Simulation summary

## CoNbP (Pnma, orthorhombic)
MACE-MPA-0 (machine-learned potential) results
energy of formation: -0.91 eV per atom

## CdMgSSe (Pm, monoclinic)
r²SCAN results
energy of formation: -1.17 eV per atom

## PdK2H6 (Fm-3m, cubic)
HSE results
energy of formation: -0.28 eV per atom

## K2Ag2ZrTe4 (C222)
GGA-PBEsol results
energy of formation: -0.73 eV per atom

## AlGaSeS (P-3m1, trigonal)
MACE-MPA-0+D3(BJ) (machine-learned potential) results
energy of formation: -0.70 eV per atom

## GaAlCu4Ni6 (C2/m, monoclinic)
GGA-PBEsol results
energy of formation: -0.21 eV per atom

## Ti4NbRu5 (P4/mmm)
MACE-MPA-0 (machine-learned potential) results
energy of formation: -0.66 eV per atom

## SnZrSe4 (Pmn21, orthorhombic)
optB88-vdW results
energy of formation: -0.81 eV per atom

## InCu2Mg (Fm-3m, cubic)
MS-PBEl results
remark: doubtful: it includes the strain energy of another functional's geometry
energy of formation: -0.11 eV per atom

## CrHf4N4 (I4/m, tetragonal)
HSE results
remark: doubtful: it includes the strain energy of another functional's geometry
energy of formation: -1.38 eV per atom

## LaTa2Ir2 (I4/mmm)
revTPSS results
energy of formation: -0.48 eV per atom

## Nb4Se3S3 (Pm)
GGA-PBEsol results
energy of formation: -1.06 eV per atom

## Ni2Fe2Zr7Hf5 (C2, monoclinic)
r²SCAN results
remark: doubtful: it includes the strain energy of another functional's geometry
energy of formation: -0.05 eV per atom

## CoRh4 (C2/m, monoclinic)
SOGGA results
remark: doubtful: it includes the strain energy of another functional's geometry
energy of formation: 0.05 eV per atom

## Pt3Rb2S4 (Fmmm, orthorhombic)
GGA-PBEsol results
energy of formation: -0.75 eV per atom

## ordered Rb0.5Li0.5Br (Immm, orthorhombic)
r²SCAN+D3(BJ) results
energy of formation: -2.02 eV per atom